DD-PBE0 on HSE06 geometries run on hexagonal La2O3 in P-3m1, C on O's site, charge 0, spin 1, on the O site with 6 La at a mean 2.73 Å, about C2h symmetry (remark: such values missed their lab check; not corrected for spin contamination; values under 150 MHz may be the supercell's) finished: zero-field splitting D (spin-spin part only) = 18210 MHz, size of the zero-field splitting E (spin-spin part only) = 51 MHz